Computed values

* LiAg8 (space group P-3m1), with the lattice vectors of Ag8Cu: DFT-LDA average DOS within approximately ±0.2 eV of the Fermi level 0.273 states/eV per atom
* AlOs8 (space group I4/mmm): r²SCAN average DOS within approximately ±0.2 eV of the Fermi level 1.075 states/eV per atom
* Pt2In3 (space group P-3m1), -4.5% uniaxial strain along [0001]: SCAN average DOS within approximately ±0.2 eV of the Fermi level 0.199 states/eV per atom
* In2Te (space group P63/mmc): r²SCAN-L average DOS within approximately ±0.2 eV of the Fermi level 0.248 states/eV per atom
* Cu5Ni4 (space group I4/mmm): r²SCAN+rVV10 average DOS within approximately ±0.2 eV of the Fermi level 0.771 states/eV per atom, spin polarization around the Fermi energy -54.66 %, max. atomic spin moment m_s 0.462 Bohr magnetons
* Ta2FeTeS5 (space group Cm): rVV10 average DOS within approximately ±0.2 eV of the Fermi level 0.352 states/eV per atom, spin polarization around the Fermi energy -50.56 %, max. atomic spin moment m_s 2.135 Bohr magnetons
* Co6N (space group P-31m), no spin: PBEsol+SOC average DOS within approximately ±0.2 eV of the Fermi level 2.463 states/eV per atom, energy relative to the ferromagnetically initialized state 126.5 meV per Co atom
* D019 Ti3Sn (space group P63/mmc), +1.5% uniaxial strain along [0001]: GGA-PBEsol (remark: doubtful: the average over energy may be far from the value at the Fermi level itself, and can even change the other way) average DOS within approximately ±0.2 eV of the Fermi level 1.092 states/eV per atom
* Ni3Cu5 (space group P4mm), +1% uniaxial strain along [110]: v2-sregTM average DOS within approximately ±0.2 eV of the Fermi level 0.890 states/eV per atom
* La2Ni3MnSi4 (space group P-4m2), on the lattice of La2Ni3MnGe4: r²SCAN average DOS within approximately ±0.2 eV of the Fermi level 0.546 states/eV per atom, Voigt–Reuss–Hill shear modulus 55.08 GPa, VRH Young's modulus 136.5 GPa, C11 165.3 GPa, C12 34.33 GPa, C13 61.52 GPa
* SnIn4Mg4 (space group Cm): GGA-PBEsol average DOS within approximately ±0.2 eV of the Fermi level 0.416 states/eV per atom
* Nb3Ru2Mo3 (space group Immm): r²SCAN average DOS within approximately ±0.2 eV of the Fermi level 0.991 states/eV per atom